First-principles data

[r2SCAN with the coupling to phonons] cubic Y2Zr6N7 (Fm-3m), spin-orbit: if heavy: Sommerfeld coefficient γ in r2SCAN, with any correction for spin-orbit coupling = 18.87 mJ/(mol K²)
[r2SCAN with the coupling to phonons] tetragonal Nb2Mo (I4/mmm), spin-orbit: if heavy: Sommerfeld coefficient γ in r2SCAN, with any correction for spin-orbit coupling = 9.38 mJ/(mol K²)